Compound & System & Theory & Frequency ν of the softest of the three localized Si modes with the host held fixed [cm⁻¹] & Si vibrational frequency (second highest of three modes, frozen lattice) [cm⁻¹] & Si local vibrational mode (LVM) frequency, highest of three, host frozen [cm⁻¹] \\
\hline
Si/W(100) & Si coverage 1.2 atoms/nm², lowest-energy site & rev-vdW-DF2 & 282 & 298 & 301 \\